First-principles data

Task: estimate the r2SCAN result for Ir4Ga3Ge [P4/mmm] (remark: doubtful: the cell is unstable against strain in DFT).
Answer: elastic constant C11 132.9 GPa, elastic constant C12 400.0 GPa, elastic constant C13 185.1 GPa, elastic constant C33 356.4 GPa and elastic constant C44 62.31 GPa

Task: estimate the rSCAN result for BaSnN2 [I-42d].
Answer: mh* (harmonic average over directions) 1.290 m₀

Q: What does optPBE-vdW give for MnPd2Ga [Fm-3m] (remark: without LO-TO splitting)?
A: The maximum zone-center phonon frequency (no LO-TO splitting) is 200 cm^-1.

Q: What does TPSS give for cubic PbTiO3 [Pm-3m]?
A: The calculated band-gap energy is 1.6 eV.

Q: What does PBEsol give for Pb4AsSbBr2 [P2/m]?
A: The mean atomic volume is 31 Å³ per atom.

Q: What does PBEsol give for CdTaN2 [I4_1/amd]?
A: The density of states within about 0.2 eV of the Fermi energy is 0.452 states/eV per atom.

Q: What does PET-MAD-S 1.6 (machine-learned potential) give for Ge3Se2Te [C2/c]?
A: The lowest q = 0 optical phonon frequency ν_opt (minus sign if imaginary) is -108.1 cm^-1.

Task: estimate the N12-SX result for SnPtS2TeSe [C2/m].
Answer: calculated minimum vertical band gap 1.383 eV

Task: estimate the MACE-MPA-0+D3(BJ) (machine-learned potential) result for BeHg2Te3 [Cmc21].
Answer: formation energy from the elements -0.1 eV/atom

Q: What does PET-OMat-S (machine-learned potential) give for KLaSe2 [R-3m]?
A: The average lattice thermal conductivity at 300 K is 3.229 W/mK, the 300 K lattice thermal conductivity (LTC) transverse to the c axis is 4.191 W/mK, the phonon thermal conductivity along the c-axis at 300 K is 1.305 W/mK and the average lattice thermal conductivity of the isotopically pure crystal at 300 K is 3.282 W/mK.

Task: estimate the LDA result for Ti2Ni [I4/mmm].
Answer: formation energy from the elements -0.3 eV/atom
Measurements on Ti2Ni (Fd-3m) find a formation enthalpy of -83.68 kJ/mol (298 K).

Q: What does PBEsol give for Ru2Co2Ni [P2/m]?
A: The bulk elastic modulus is 261 GPa.